| Formula | Case | Method | Remark | Oxygen K-edge photoabsorption onset (defined by σ reaching 0.25 Mb) [eV] | O K-edge XAS centroid (528–548 eV) [eV] | Energy of the 1st of 3 peaks in the oxygen K-edge X-ray absorption spectrum [eV] | O K-edge XAS peak position (peak 2 of 3) [eV] | Position of the 3rd of 3 oxygen K-edge X-ray absorption peaks [eV] |
|---|---|---|---|---|---|---|---|---|
| am-InGaZnO4 | O atom (of a hydroxyl; neighbours In at 2.09 Å (which has 5 O), Zn at 2.09 Å (4 O), In at 2.27 Å (6 O); H at 1.001 Å; 1.0 Å from the defect) at interstitial H (charge +1; as a hydroxyl; nearest metals In at 2.4 Å, In at 2.7 Å, Zn at 2.8 Å, Ga at 2.8 Å and In at 2.9 Å), 1 eV broadening, energy scale calibrated to ZnO's measured peak | r²SCAN with half a core hole | such values missed their lab check; a learned potential made the glass | 533.48 | 540.17 | 536.8 | 540.4 | 546.2 |